According to AMSET without the carriers' screening of phonons (r2SCAN's bands fitted to HSE06's, with spin-orbit coupling), PbCu2O2 in C2/c, no. 15 (temperature: 900, bands: hse06, carriers: holes, doping: 19) has a p-type Seebeck coefficient S (10¹⁹ cm⁻³, 900 K, AMSET) of 623 uV/K, a maximum p-type power factor at 900 K from AMSET of 3.8 μW/(cm K²), an AMSET best-axis power factor S²σ at optimal hole doping at 900 K of 5.4 μW/(cm K²), an AMSET p-type PF_best/PF_worst at 900 K and the optimal doping for the best axis of 2.2 and a maximum p-type thermoelectric figure of merit at 900 K (assumed κ_L) of 0.32.